First-principles data

compound; symmetry; system; method; remark; result
Ti₂Rh₄SiGe; Cmmm; +1.5% biaxial strain in (001), no Poisson relaxation; optB88-vdW; -; density of states within about 0.2 eV of the Fermi level 0.450 states/eV per atom
calcium magnesium oxide; Pmmn; -; PBEsol; -; static dielectric constant 24.2
ScGa₄AlN₆; P3m1; -; PBEsol; without LO-TO splitting; highest zone-center phonon 780 cm⁻¹
tetragonal scheelite lutetium niobate; -; (001) in-plane biaxial strain of -0.5%; r2SCAN+D3(BJ)-ATM; -; calculated smallest direct gap 4.308 eV